DFT results

When a 2D sheet of In3GaS4 (+0.5% biaxial strain in its plane) is calculated with PBE (remark: doubtful), the electron affinity is 4.47 eV. We ran r²SCAN on a sheet of SnPt2S2Te3Se (+1.2% uniaxial strain along a shortest lattice vector) (remark: doubtful) and found that its electron affinity is 4.17 eV. We ran r²SCAN on a 2D sheet of HfZrSe4 (+3% uniaxial strain along a shortest lattice vector) and found that its electron affinity is 5.07 eV. We ran PBE on a 2D sheet of bismuth(III) sulfide and found that its electron affinity is 5.36 eV. We ran PBE on a 2D sheet of Mo2S3Se (+1% biaxial strain in its plane) (remark: doubtful) and found that its electron affinity is 4.55 eV. When a 2D sheet of lithium bromide is calculated with PBE, the electron affinity is 1.89 eV. We ran PBE on a 2D sheet of WMoSe4 and found that its electron affinity is 3.76 eV. We ran r²SCAN on a 2D sheet of ZrSnS4 and found that its electron affinity is 6.20 eV. We ran PBE on a 2D sheet of germanium disulfide (-0.8% biaxial strain in its plane) and found that its electron affinity is 4.21 eV. We ran PBE on a sheet of SnPtS3Se (+3% uniaxial strain along a shortest lattice vector) (remark: doubtful) and found that its electron affinity is 5.01 eV. We ran r²SCAN on a 2D sheet of ZrPtS2Se2 (+0.8% biaxial strain in its plane) (remark: doubtful) and found that its electron affinity is 5.34 eV. When a 2D sheet of Hf2SnS6 (on the lattice of Hf2TiS6) is calculated with PBEsol, the electron affinity is 5.35 eV. We ran PBE0@PBE on a sheet of SnPtS2Se2 (+2% uniaxial strain in its plane, at right angles to a shortest lattice vector) (remark: doubtful) and found that its electron affinity is 4.04 eV. We ran LDA on a sheet of CdI2 and found that its electron affinity is 4.01 eV. We ran PBEsol on a 2D sheet of MoSSe (remark: doubtful) and found that its electron affinity is 3.60 eV. When a 2D sheet of BiSbSe3 is calculated with r²SCAN+D3(BJ) (remark: doubtful), the electron affinity is 4.94 eV. When a 2D sheet of Mg2GeSe6S is calculated with HSE06@PBE, the electron affinity is 4.36 eV. When a 2D sheet of PbPtSe4 (on the lattice of SnPtSe4) is calculated with r²SCAN, the electron affinity is 5.39 eV. We ran HSE06@PBE on a 2D sheet of WMoO6 (remark: doubtful) and found that its electron affinity is 7.03 eV. When a 2D sheet of HfTiS4 is calculated with HSE06, the electron affinity is 5.32 eV. We ran r²SCAN+rVV10 on a sheet of Ge2SeTe (+1% biaxial strain in its plane) and found that its electron affinity is 3.64 eV. We ran LDA on a 2D sheet of SnGeSe2 (+1.2% biaxial strain in its plane) and found that its electron affinity is 4.14 eV. When a sheet of InGaTe2 is calculated with PBEsol (remark: doubtful), the electron affinity is 3.97 eV. When a sheet of TiSe2 (on the lattice of HfSe2) is calculated with HSE06, the electron affinity is 5.10 eV. When a 2D sheet of MoSeTe is calculated with HSE06@PBE (remark: doubtful), the electron affinity is 3.75 eV. When a 2D sheet of Al4TeSe2S (+4% uniaxial strain in its plane, at right angles to a shortest lattice vector, other dimensions held) is calculated with PBEsol+D3 (remark: doubtful), the electron affinity is 3.99 eV. We ran HSE06 on a 2D sheet of InScSTe2 (remark: doubtful) and found that its electron affinity is 4.47 eV. We ran PBE on a 2D sheet of germanium selenide (+3% biaxial strain in its plane) and found that its electron affinity is 3.85 eV. When a sheet of Sn3S2Se4 (+0.8% biaxial strain in its plane) is calculated with PBEsol (remark: doubtful), the electron affinity is 5.18 eV. When a 2D sheet of Sb2SSeTe is calculated with PBEsol (remark: doubtful), the electron affinity is 4.91 eV. We ran PBE on a 2D sheet of AgBP2S6 and found that its electron affinity is 4.50 eV. When a 2D sheet of ScSbTe3 is calculated with PBE (remark: doubtful: the k-points may have missed a band edge, or a crossing of bands), the electron affinity is 3.13 eV.